## unsupported (111) nanosheet comprising 5 cationic layers of orthorhombic Pca21-Hf0.5Zr0.5O2, polar axis c, Hf and Zr in alternate planes, 1×2 cell, with 1 × (F⁻ added on the positive face and O replaced by F on the negative face) per 91 Å² cell
r2SCAN+rVV10 results
remark: not checked against measurements; includes the effect of the field from its faces' net charge
surface excess energy per unit area, averaged over the top and bottom surfaces and referenced to the crystal and free HF and H2O at 0 K: 1.325 J/m²
E_form referenced to monoclinic P21/c bulk and free molecular HF and H2O at 0 K: 414.1 meV per cation
formation energy per surface charge pair from the bare film and HF, with H2O as byproduct (negative values are favorable): -3.823 eV

## a free-standing (101) film of 5 cation layers cut from non-polar orthorhombic (Pbcn) ZrO2, indexed on a 5.0 × 5.6 × 5.2 Å cell, bare
PBEsol on r2SCAN+rVV10 geometries results
remark: not checked against measurements; the Pbcn crystal isn't quite a minimum; the film left that phase as it relaxed, and what it became depends on the search
surface excess energy per unit area relative to the parent crystal, averaged over both sides: 1.345 J/m²
E − E(bulk monoclinic P21/c): 840.4 meV per cation
magnitude of the vacuum-level step across the film: 0.84 eV

## unsupported (111) nanosheet comprising 3 cationic layers of orthorhombic Pca21-HfO2, polar axis c, with 4 × (O replaced by 2 F) on each face per 45 Å² cell, faces named by its polarization as cut
r2SCAN on r2SCAN+rVV10 geometries results
remark: not checked against measurements; the film left that phase as it relaxed, and what it became depends on the search
surface excess energy per unit area, averaged over the top and bottom surfaces and referenced to the crystal and free HF and H2O at 0 K: -1.100 J/m²
E_form referenced to monoclinic P21/c bulk and free molecular HF and H2O at 0 K: -452.5 meV per cation
ΔE_rxn per O exchanged for 2 F (clean-slab reference, HF consumed, H2O formed, negative if favored): -1.772 eV
vacuum level on the side the polarization points toward minus that on the opposite side: 0.42 eV